* Rh [Fm3̄m], vacancy-assisted Ti migration, on the Rh sublattice, in a pair with one Rh vacancy: RPBE on r2SCAN geometries (remark: not checked against measurements) migration barrier in all three dimensions 1.69 eV, peak energy of the highest impurity–vacancy exchange step, measured from the most strongly bound impurity–vacancy pair 1.00 eV, solute–vacancy binding enthalpy at 0 K (positive when the pair is bound) -0.01 eV
* diffusion of the Cu vacancy along the metastable form of the coincidence interface of Al-terminated θ-CuAl2(001) with N-terminated WC-type TaN(0001), 3:15 coincidence cell, rotation angle 15°, TaN strained by 0.1% and -3.7%: DFT-r2SCAN (remark: this method missed its lab check; an idealized interface; the clean interface may be only metastable; a lower structure may exist) E_m along [010] 1.16 eV, E_m along [1̄00] 1.16 eV, excess migration barrier over bulk for the easiest direction 0.32 eV, migration barrier in the easiest direction minus the bulk's, plus the segregation energy -0.67 eV
* RhSi [P2₁3], vacant Rh site (Va(Rh)): RPBE (remark: the same calculation in r2SCAN missed its lab check on diffusion in compounds) E_m 2.55 eV, diffusion activation energy Q, E_f + E_m, stoichiometric composition at 300 °C 3.57 eV
* diffusion of the Al self-interstitial in bulk CsCl-type RhAl: DFT-r2SCAN (remark: not checked against measurements) migration energy barrier 0.19 eV
* diffusion of the O vacancy along the (001) twin boundary in monoclinic HfO2, defect charge state +2: DFT-HSE06 (remark: not checked against measurements; no finite-size charge correction) E_m along [100] 1.32 eV, E_m along [010] 1.28 eV, excess migration barrier over bulk for the easiest direction 0.44 eV
* HfSiO₄ [I4₁/amd], Laᵢ diffusion, path: the lowest for long-range travel along one line, charge +3: DFT-HSE06 (remark: not checked against measurements) E_m 1.62 eV, migration volume (positive if pressure raises the barrier) 5.2 Å³, biaxial strain sensitivity of the activation energy for migration, (001) plane, tension positive -516 meV/%, smallest signed change in migration barrier per unit tensile strain over all orientations, uniaxial stress along [100] -303 meV/%, maximum strain derivative of the migration barrier over orientations, uniaxial stress along [100] (tensile strain positive) -188 meV/%
* NiAl [Pm-3m], Ni migration by the vacancy mechanism, self-diffusion: DFT-r2SCAN (remark: not checked against measurements; an upper bound; activation energies built on it missed their lab check) migration barrier in all three dimensions 2.82 eV
* Cu [Fm-3m], Co migration by the vacancy mechanism, on Cu's site, paired with a vacancy of Cu: RPBE on r2SCAN geometries (remark: not checked against measurements) migration barrier in all three dimensions 0.80 eV, peak energy of the highest impurity–vacancy exchange step, measured from the most strongly bound impurity–vacancy pair 0.80 eV, solute–vacancy binding enthalpy at 0 K (positive when the pair is bound) 0.02 eV
* PdSi [Pnma], Si on Pd's site paired with one Pd vacancy: RPBE (remark: the same calculation in r2SCAN missed its lab check on diffusion in compounds; a lower path may exist) a-axis diffusion barrier 1.94 eV, Q_a (E_f + E_m), stoichiometric crystal at 300 °C 3.77 eV, b-axis migration barrier 1.17 eV, activation energy Q for diffusion ∥ b, defect formation energy plus migration barrier, stoichiometric compound at 300 °C 3.00 eV, migration barrier along c 1.94 eV, c-axis diffusion activation energy Q, E_f + E_m, stoichiometric composition at 300 °C 3.77 eV
* TaSi2 [P6222], Co migration by the vacancy mechanism, on Si's site, paired with a vacancy of Si: RPBE on r2SCAN geometries (remark: not checked against measurements; activation energies built on it missed their lab check) E_m along [001] 0.81 eV, upper limit on the migration energy for diffusion in all three dimensions 1.00 eV, peak energy of the highest impurity–vacancy exchange step, measured from the most strongly bound impurity–vacancy pair 0.81 eV
* the Al vacancy on Lu-terminated C15 Al2Lu(100), ideal cut, lowest-energy termination: DFT-r2SCAN (remark: this method missed its lab check on pure metals' adatoms; its lowest form is Lu vacancy plus Lu on Al's site; uses lower magnetic states in which it wasn't relaxed; this ideal face wouldn't be stable in equilibrium) migration energy barrier ΔE_m for the faster of two perpendicular axes in the surface plane 1.47 eV, activation energy of diffusion, formation plus migration (along the faster of two perpendicular surface axes, stoichiometric crystal at 300 °C) 1.79 eV, migration barrier counted from the lowest metastable state on its path (along the faster of two perpendicular surface axes) 0.86 eV, migration energy barrier ΔE_m for the slower of two perpendicular axes in the surface plane 2.14 eV, activation energy of diffusion, formation plus migration (along the slower of two perpendicular surface axes, stoichiometric crystal at 300 °C) 2.45 eV, migration barrier counted from the lowest metastable state on its path (along the slower of two perpendicular surface axes) 1.53 eV
* TaAl₃ [I4/mmm], Al–Ta vacancy pair, D0_22 structure: DFT-r2SCAN (remark: this method missed its lab check on diffusion in compounds; a lower path may exist) basal-plane migration energy 2.59 eV, basal-plane diffusion activation energy Q, E_f + E_m, stoichiometric composition at 300 °C 5.50 eV, migration barrier along c 3.72 eV, c-axis diffusion activation energy Q, E_f + E_m, stoichiometric composition at 300 °C 6.63 eV, E_m (∥ c) from the lowest metastable minimum on the path 3.38 eV